Calculated properties

When the (110) surface of Fe3Al5 (P4/mmm) (6.2 Å film) is calculated with DFT (r2SCAN) (remark: doubtful), the work function Φ is 4.51 eV.
We ran rev-vdW-DF2 on Sn4Te5 (P-3m1) and found that its electronic DOS in a window of about ±0.4 eV centered on the Fermi energy is 0.522 states/eV per atom.
We ran DFT (LDA) on a (110) slab of LiCaCoH6 (F-43m) (thickness t = 7.1 Å) and found that its electron affinity is 3.36 eV.
When the (110) surface of FeIr2Ni8 (C2/m) (6.8 Å film) is calculated with hybrid DFT (HSE06) (remark: doubtful), the work function Φ is 4.29 eV.